Calculated properties

We ran r2SCAN meta-GGA on RuPt (space group R-3m, rhombohedral) and found that its incompressibility is 291 GPa.
We ran r²SCAN+rVV10 on CsCeS2Cl (space group P2_1/m, monoclinic) and found that its shortest Ce–S bond length is 2.66 Å, its shortest Ce–Cl bond length is 2.67 Å and its shortest Cs–Cl bond length is 3.40 Å.
When Mn3Fe (space group Immm) is calculated with r2SCAN meta-GGA, the ρ × λ (worst axis) is 20.1 ×10⁻¹⁶ Ω m².
When ScPd2Si2 (space group P4/nmm, tetragonal) is calculated with r2SCAN meta-GGA, the ΔEf is -0.8 eV per atom.
When Zn5Ga3 (space group I-4m2, tetragonal) is calculated with r2SCAN meta-GGA, the absorption cross section per unit volume of a small sphere in water from 400 to 700 nm is 4.1 μm²/μm³ and the absorption cross section per unit volume of a small sphere in water from 700 to 1350 nm is 0.78 μm²/μm³.
When BaAuBi2 (space group Cmcm) is calculated with r²SCAN+rVV10, the calculated electronic band gap Eg with SOC included is 0.00 eV.
We ran r2SCAN meta-GGA on Ag6ZnIn2 (space group P4_2/mnm, tetragonal) and found that its Ag 4d orbital occupancy per atom is 9.8, its centre of gravity of the occupied Ag 4d states with respect to the Fermi energy is -5.17 eV, its Zn 3d orbital occupancy per atom is 10, its centre of gravity of the occupied Zn 3d states with respect to the Fermi energy is -7.81 eV, its In 5s orbital occupancy per atom is 1.4 and its centre of gravity of the occupied In 5s states with respect to the Fermi energy is -6.06 eV.
When KScGeS4 (space group P2_1/m, monoclinic) is calculated with r²SCAN+rVV10, the energy above the convex hull is 43 meV atom⁻¹, the atomisation energy per atom is 4.40 eV per atom and the calculated density is 2.86 g/cc.
When BaCoAgP (space group P4/nmm, tetragonal) is calculated with r2SCAN meta-GGA, the shortest Co–P bond length is 2.22 Å, the smallest silver–silver separation d_min is 2.73 Å and the shortest Ba–P bond length is 3.26 Å.
We ran r2SCAN meta-GGA on recoil-free γ-ray resonance absorption by antimony-121 in CaSbO2I (space group P2_1/m, monoclinic) and found that its Sb Mössbauer shift δ (w.r.t. InSb) is -4.92 mm/s, its Sb Mössbauer quadrupole coupling constant e²qQ is 14.26 mm/s, its Vzz(Sb) is -32.5 ×10²¹ V/m² and its EFG asymmetry parameter η at the Sb site is 0.60.
We ran r²SCAN+rVV10 on C2HCsN8 (space group Pc, monoclinic) and found that its energy above the convex hull is 217 meV atom⁻¹, its atomisation energy per atom is 4.73 eV per atom and its calculated density is 2.80 g/cc.
We ran r²SCAN+rVV10 on CH4O7P2Pu (space group P-1) and found that its C 2p orbital occupancy per atom is 3.6, its occupied C 2p band centre relative to the VBM is -4.31 eV, its P 3p orbital occupancy per atom is 1.2, its occupied P 3p band centre relative to the VBM is -5.33 eV, its O 2p orbital occupancy per atom is 4.9 and its occupied O 2p band centre relative to the VBM is -3.16 eV.